Calculated properties

Task: estimate the r2SCAN+rVV10 result for the reaction SiMe3(NMe2) → SiMe3* + NMe2* (SiMe3(NMe2) = (dimethylamino)trimethylsilane) on clean (10-10) facet of Ru (0.92 nm² supercell) (remark: not checked against measurements; r2SCAN+rVV10's magnetism here may be an artefact).
Answer: ΔE_r for forming the adsorbed products from the non-interacting reactants -2.11 eV

Q: What does rev-vdW-DF2 give for CH3CH* dissociation to CH2CH* + H* at the (321) surface of molybdenum (remark: not checked against measurements)?
A: The ΔE_rxn (species adsorbed separately) is -0.84 eV.